Calculated properties

* a free-standing (001) film of 10 cation layers cut from rutile (P42/mnm) TiO2, 2×2 cell, with 2 NH3 taken up on each face per 84 Å² cell: r²SCAN on r²SCAN+rVV10 geometries (remark: not checked against measurements; these methods wrongly put other TiO2 phases below rutile) energy relative to the bulk rutile (P42/mnm) phase and free NH3 at 0 K 257.8 meV per cation